Calculated properties

ωB97M-V/SMD//B3LYP-D4 with no outer waters run on aqueous conversion of [NbF5(H2O)2] (pentagonal bipyramidal, singlet) to [NbF5(H2O)] (octahedral, singlet), balanced by liquid water (remark: not checked against measurements) finished: ΔG° at 25 °C = -6.8 kJ mol⁻¹
r²SCAN+rVV10 run on β-Si3N4(0001) with 6.0 NH2 and 6.0 NH per nm², band of the antisymmetric N-H stretch of hydrogen-bonded NH2 bonded to N (mixed with the N-H stretch of NH bonded to Mo and N; one mode per cell) at the reacting site after the step N-MoF5* + N2H4 → N-MoF4(NHNH2)* + HF (earlier: MoF6 binds at N-H and loses F as HF; one surface proton had also moved), 1.5 nm² cell (remark: such values missed their lab check in r2SCAN+rVV10; the product may have lower forms) finished: harmonic vibrational wavenumber ν̃ = 3518 cm^-1, ν̃_harm with H replaced by ²H = 2596 cm^-1
DFT (PBEsol) run on MgO (halite structure), (111) film at -2% biaxial strain, space group R-3m, pseudocubic axes a ≤ b ≤ c, single domain at 0 K and fixed strain (remark: not checked against measurements; r2SCAN+rVV10 misses the rise in permittivity seen in real (Be,Mg)O films) finished: directionally averaged static relative permittivity εr = 9.20, through-thickness static relative permittivity = 9.24, εa(0) = 9.20, total (electronic + ionic) dielectric constant along b = 9.20, static dielectric constant along c = 9.20
ωB97M-V//ωB97X-D3(BJ) run on gaseous HfFCl2, name: dichlorofluorohafnium finished: proportion of Hf 6s character in the extra electron's orbital in the optimised anion structure = 47 %, proportion of Hf 5d character in the extra electron's orbital in the optimised anion structure = 46 %, fraction of the excess-electron orbital not spanned by the occupied free-atom shells at the anion equilibrium geometry = 6 %, RMS radius of the excess-electron orbital in the relaxed anion = 2.0 Å
ωB97X-D3(BJ) run on gaseous GeMeI3, name: triiodo(methyl)germane finished: Hirshfeld partial charge on germanium = 0.27 e, methyl ligand charge (Hirshfeld) = -0.03 e, partial charge per I atom (Hirshfeld) = -0.08 e
optB88-vdW on rev-vdW-DF2 geometries run on pristine (111) facet of Cu, ordered monolayer of the phosphonic acid C6H6F9O3P (R-PO(OH)2 → RPO3H* + ½ H2, R = 1H,1H,2H,2H-perfluorohexyl), 3.04 molecules per nm², 1 per cell (remark: not checked against measurements; noisy by about 0.05 eV) finished: work function Φ of the uncoated substrate = 5.07 eV
r²SCAN with HSE06 band edges run on zinc-blende CdS, Cr in an interstitial position, with the pure elements as reservoirs (remark: a lower state may be missing; not checked against measurements) finished: formation energy ΔEf with the Fermi level at the center of the bandgap = 0.65 eV, preferred defect charge q with the electron chemical potential at mid-gap = 2 e
r2SCAN meta-GGA run on Pbca HfO₂ with 12.5% V on the cation sublattice and 3.12% of the cation sites left vacant for charge compensation, stress-free, one quasi-random Hf27V4O64 cell (remark: not checked against measurements) finished: total energy relative to the ferroelectric orthorhombic phase (Pca21) = 42.0 meV per formula unit